HSE06-D3(BJ)//r2SCAN+rVV10 predicts that a neutral B atom on Ge's site in clean Ge(001)-2x1 with its in-plane lattice constant changed by −3.0% (periodic surface cell, 1.20 nm²) (remark: r2SCAN+rVV10 missed its lab check) has an E$_{seg}$(9→6), negative = favourable of -0.02 eV.
HSE06-D3(BJ)//r2SCAN+rVV10 gives a neutral Sb atom on Si's site in H-covered Si(001)-2×1, strained by −1.5% in its plane (2.29 nm² cell) (remark: r2SCAN+rVV10 missed its lab check; a state is metallic, and so sensitive to the k-mesh; its electronic state is in doubt) a segregation energy from the ninth atomic layer to the sixth atomic layer (negative if favourable) of 0.02 eV and a segregation energy from the ninth atomic layer to the top atomic layer, with that site's H gone to the gas as ½ H2 (negative if favourable) of -1.26 eV.
ωB97M-V//r2SCAN+rVV10 predicts that a neutral Ge atom on Si's site in hydrogen-terminated Si(001)-2×1 surface, in-plane strain −1.5% (positive = tensile) (periodic surface cell, 2.29 nm²) (remark: r2SCAN+rVV10 missed its lab check) has an E$_{seg}$(9→6), negative = favourable of 0.00 eV.
HSE06-D3(BJ)//r2SCAN+rVV10 gives a neutral In atom on Ge's site in (2×1) phase of Cl-covered Ge(001) (periodic surface cell, 1.28 nm²) (remark: r2SCAN+rVV10 missed its lab check) an E$_{seg}$(9→6), negative = favourable of -0.02 eV and a segregation energy from the ninth atomic layer to the top atomic layer, with that site's Cl gone to the gas as ½ Cl2 (negative if favourable) of 1.12 eV.